Computed values

Within PBEsol on HSE06 geometries, the Ru interstitial in monoclinic HfO2 (charge -1, spin 1/2, about C1 symmetry, nucleus: Hf with 7 O at 2.06 to 2.32 Å and 1 Ru at 2.68 Å, 2.68 Å from the atom with the most spin) (remark: hardly checked against measurements for such a metal; this charge is never the stable one; the isotropic part lacks core polarization) is found to have an isotropic hyperfine coupling constant of ¹⁷⁷Hf of 9.07 MHz and an axial part (A∥ − A_iso)/2 of the ¹⁷⁷Hf hyperfine tensor of 1.63 MHz.